Q: What does DFT-PBEsol give for a neutral chlorine vacancy defect (VCl) (8-fold site) in Gd<sub>2</sub>NCl<sub>3</sub> [Pbcn] (24 atoms/cell)?
A: The mean outward displacement of first-shell atoms from the defect site is 0.021 Å and the largest host-atom relaxation distance is 0.053 Å.

Task: estimate the r²SCAN+D3(BJ) result for a neutral Te vacancy in ZnTe [P-3m1] (36-atom cell).
Answer: mean outward displacement of first-shell atoms from the defect site -0.275 Å and largest host-atom relaxation distance 0.610 Å

Q: What does DFT-r2SCAN give for a neutral Mg vacancy (site 1 of 3) in Mg3CdZn3O7 [R3m] (42-atom cell)?
A: The mean outward displacement of first-shell atoms from the defect site is 0.315 Å and the largest host-atom relaxation distance is 0.360 Å.

Q: What does DFT-r2SCAN give for a neutral Y-on-Sc antisite (site 1 of 4) in YSc4AlN6 [Pm] (24-atom cell)?
A: The mean outward displacement of first-shell atoms from the defect site is 0.062 Å and the largest host-atom relaxation distance is 0.088 Å.

Q: What does DFT-r2SCAN give for a neutral boron antisite on the mercury site (BHg) in HgB<sub>2</sub>SnO<sub>6</sub> [R-3] (40 atoms/cell)?
A: The mean outward displacement of first-shell atoms from the defect site is -0.268 Å and the largest host-atom relaxation distance is 0.747 Å.

Q: What does DFT-r2SCAN give for a neutral rhodium vacancy defect (VRh) in SrMgRh<sub>4</sub> [F-43m] (24 atoms/cell)?
A: The mean outward displacement of first-shell atoms from the defect site is 0.075 Å and the largest host-atom relaxation distance is 0.190 Å.

Q: What does DFT-r2SCAN give for a neutral lanthanum vacancy defect (VLa) in Mg<sub>8</sub>LaAg<sub>4</sub> [I4/mmm] (52 atoms/cell)?
A: The mean outward displacement of first-shell atoms from the defect site is -0.011 Å and the largest host-atom relaxation distance is 0.191 Å.

Q: What does DFT-r2SCAN give for a neutral nitrogen vacancy defect (VN) (next to 2 Mg, 2 Sc and 1 Sn) in MgSc<sub>2</sub>SnN<sub>4</sub> [Pmm2] (32 atoms/cell)?
A: The mean outward displacement of first-shell atoms from the defect site is 0.087 Å and the largest host-atom relaxation distance is 0.175 Å.

Q: What does DFT-r2SCAN give for a neutral chromium antisite on the vanadium site (Cr<sub>V</sub>) in VCr<sub>3</sub> [P4/mmm] (32 atoms/cell)?
A: The mean outward displacement of first-shell atoms from the defect site is -0.019 Å and the largest host-atom relaxation distance is 0.019 Å.

Task: estimate the DFT-r2SCAN result for a neutral zinc antisite on the gold site (ZnAu) (site 2 of 6) in SrAu<sub>10</sub>Zn<sub>2</sub> [P-1] (26 atoms/cell).
Answer: mean outward displacement of first-shell atoms from the defect site -0.065 Å and largest host-atom relaxation distance 0.146 Å

Q: What does DFT-r2SCAN give for a neutral iridium vacancy defect (VIr) in IrB [P6<sub>3</sub>/mmc] (32 atoms/cell)?
A: The mean outward displacement of first-shell atoms from the defect site is 0.052 Å and the largest host-atom relaxation distance is 0.053 Å.

Q: What does r²SCAN+D3(BJ) give for a neutral sulfur vacancy defect (VS) (site 5 of 6) in HfSn<sub>3</sub>S<sub>6</sub>Se<sub>2</sub> [Pm] (24 atoms/cell)?
A: The mean outward displacement of first-shell atoms from the defect site is -0.127 Å and the largest host-atom relaxation distance is 1.151 Å.

Q: What does DFT-r2SCAN give for a neutral Cd vacancy (site 5 of 6) in MgCd6Se6Te [R3m] (42-atom cell)?
A: The mean outward displacement of first-shell atoms from the defect site is -0.154 Å and the largest host-atom relaxation distance is 0.212 Å.

Task: estimate the DFT-r2SCAN result for a neutral phosphorus antisite on the gallium site (PGa) (site 4 of 6) in InGa<sub>6</sub>P<sub>3</sub>As<sub>4</sub> [R3m] (42 atoms/cell).
Answer: mean outward displacement of first-shell atoms from the defect site 0.066 Å and largest host-atom relaxation distance 0.111 Å

Q: What does DFT-r2SCAN give for a neutral copper antisite on the silver site (CuAg) (5-fold site) in La<sub>2</sub>Ag<sub>3</sub>CuSn<sub>4</sub> [P-4m2] (30 atoms/cell)?
A: The mean outward displacement of first-shell atoms from the defect site is -0.111 Å and the largest host-atom relaxation distance is 0.207 Å.

Q: What does DFT-r2SCAN give for a neutral nickel vacancy defect (VNi) in Zr<sub>2</sub>Ni<sub>2</sub>Sn [P4<sub>2</sub>/mnm] (40 atoms/cell)?
A: The mean outward displacement of first-shell atoms from the defect site is 0.001 Å and the largest host-atom relaxation distance is 0.136 Å.